Simulation summary

Cs2Ba2Cu3F12 (C2/m) by GGA-PBE -> formation energy -2.54 eV per atom
CeB4C2 (I4/mmm) by r²SCAN -> formation energy -0.23 eV per atom
Sr3P2S8 (P-3) by r²SCAN -> formation energy -1.37 eV per atom
PbAg2GeS4 (Pmn2_1) by r²SCAN -> formation energy -0.39 eV per atom; vs lab value: PbAg2GeS4 (phase not stated): formation enthalpy = -303.6 kJ/mol (298 K, saturated solid solution based on the compound, extrapolated from 240-290 C, EMF)
CoNiSe2 (P4/nmm) by r²SCAN -> formation energy -0.23 eV per atom
TcNiCs2O6 (P-1) by r2SCAN+U -> formation energy -1.64 eV per atom
zinc-blende AlP, non-spin-polarized by r²SCAN -> formation energy -0.75 eV per atom; vs lab value: AlP (F-43m): formation enthalpy = -166.5 kJ/mol (single crystal, 298 K)
FeCo2CsO6 (I-42d) by r2SCAN+U -> formation energy -1.18 eV per atom
tetragonal CoBiO3 by r2SCAN+rVV10 -> formation energy -1.31 eV per atom
Fe3Ni3Ge2 (R3m) by r²SCAN -> formation energy -0.14 eV per atom
NaClO4 (P-43m) by PBE0 -> formation energy -0.50 eV per atom; vs lab value: NaClO4 (Cmcm): formation enthalpy = -382.8 kJ/mol, or -0.6612 eV/atom (298 K)
MnLiS2 (C2/m) by r²SCAN -> formation energy -1.15 eV per atom
Ga2Te3 (Cc) by r2SCAN+D4 -> formation energy -0.39 eV per atom; vs lab value: Ga2Te3 (F-43m): formation enthalpy = -199 kJ/mol (298 K, calorimetry)
TcFeSr2O6 (C2/m) by r²SCAN -> formation energy -2.33 eV per atom
Ta3Ba2KO10 (I4mm) by r²SCAN -> formation energy -3.15 eV per atom
SeBr (R-3) by r2SCAN+D4 -> formation energy 0.02 eV per atom
NbON (Pmmn) by r2SCAN+rVV10 -> formation energy -1.90 eV per atom
Fe5GeTe2 (I4/mmm) by r2SCAN+rVV10 -> formation energy -0.04 eV per atom
ZrBaCl6 (R-3) by GGA-PBE -> formation energy -2.14 eV per atom
Mg4Li6O7 (R-3m) by r²SCAN -> formation energy -2.42 eV per atom
NiO2H2 (Cm) by r2SCAN+U+rVV10 -> formation energy -1.16 eV per atom; vs lab value: NiO2H2 (P-3m1): formation enthalpy = -129.1 kcal/mol, or -1.12 eV/atom (298 K, EMF and calorimetry)
Fe5Ga3O12 (P1) by GGA-PBE -> formation energy -1.40 eV per atom
AuSiAs (Cc) by r2SCAN+rVV10 -> formation energy 0.06 eV per atom
Cs2NaUBr6 (Fm-3m) by r2SCAN+rVV10 -> formation energy -1.91 eV per atom
NbBaKSe4 (P2_1/m), non-spin-polarized by GGA-PBE -> formation energy -1.29 eV per atom
YNb2Mo2N5 (R-3m) by GGA-PBE -> formation energy -0.83 eV per atom
Na3CeF7 (Cm) by r²SCAN -> formation energy -3.45 eV per atom
TiBe4Zn (Cmmm) by r²SCAN -> formation energy -0.16 eV per atom
FeCsH3 (Pm-3m) by r²SCAN -> formation energy 0.22 eV per atom
LaZnGa (P63mc) by r²SCAN -> formation energy -0.63 eV per atom
CdTl2Br4 (P2_1) by r2SCAN+rVV10 -> formation energy -0.96 eV per atom
ZnRh2Ta (I4/mmm) by r²SCAN -> formation energy -0.65 eV per atom